Calculated properties

Q: What does r²SCAN give for CsNdF4 (cesium neodymium fluoride) (P4/mmm, #123)?
A: The volume per atom is 19 A^3/atom.

Q: What does r2SCAN+rVV10 give for Sr4Te3S (P2/c, #13)?
A: The electron effective mass at 3° from [101] is 0.36 m₀, the effective electron mass in the b direction is 0.38 m₀ and the electron effective mass at 3° from [10−1] is 0.40 m₀.

Task: estimate the r²SCAN result for InGaS2 (indium gallium sulfide) (I4/mcm, #140).
Answer: interband imaginary permittivity ε″ at 0.5 eV 8.0, interband imaginary permittivity ε″ at 0.75 eV 14, interband imaginary permittivity ε″ at 1 eV 8.6, interband imaginary permittivity ε″ at 1.25 eV 5.3, interband imaginary permittivity ε″ at 1.5 eV 3.8 and interband imaginary permittivity ε″ at 2 eV 2.5

Q: What does r2SCAN+rVV10 give for C20H10O18Sm2 (P-1) (remark: 4f levels left out)?
A: The hydrostatic pressure coefficient of the energy gap is 30.7 meV/GPa, the calculated V(dE_g/dV) is -1.37 eV, the calculated slope of the minimum direct gap vs. ln(V/V_0) is -1.62 eV and the bulk modulus (K) is 44.7 GPa.

Task: estimate the r2SCAN+rVV10 result for C10H18Cu2N4O10 (P-1).
Answer: elastic stiffness C11 49.6 GPa, elastic stiffness C12 15.6 GPa, elastic stiffness C13 27.1 GPa, elastic stiffness C22 43.1 GPa, elastic stiffness C23 18.0 GPa and elastic stiffness C33 39.4 GPa

Q: What does r²SCAN give for PrCo2B2C (I4/mmm, #139)?
A: The K_0 is 170 GPa.

Q: What does r²SCAN give for Ba2Ca6Pt intermetallic (Fm-3m, #225)?
A: The Ba-5d N(E_F) per eV per Ba atom is 1.22, the Ca-3d N(E_F) per eV per Ca atom is 0.42 and the Pt-5d N(E_F) per eV per Pt atom is 0.033.

Q: What does r2SCAN+rVV10 give for PdSb2F12 (P-1)?
A: The K_0 is 23 GPa.

Task: estimate the HSE06 result for C13H11Br2NO (P-1).
Answer: calculated direct band gap 2.59 eV and calculated electronic band gap E_g with SOC included 2.50 eV

Q: What does r2SCAN+rVV10 give for BiSb2Te4 (R-3m, #166)?
A: The R(450 nm) is 79 %, the R(550 nm) is 77 %, the R(633 nm) is 76 % and the R(650 nm) is 76 %.

Task: estimate the r2SCAN+rVV10 result for BaTe3S6 (Cmc21).
Answer: NN Te–S separation 2.35 Å and NN Ba–S separation 3.13 Å

Q: What does r²SCAN give for AuZn6Ga2 intermetallic (Immm, #71)?
A: The Bader volume averaged over Au sites is 24.2 Å^3, the Bader volume averaged over Zn sites is 16.0 Å^3 and the Bader volume averaged over Ga sites is 18.5 Å^3.